1. RbScO2 [P63/mmc]: DFT (r2SCAN) formation energy -2.92 eV atom⁻¹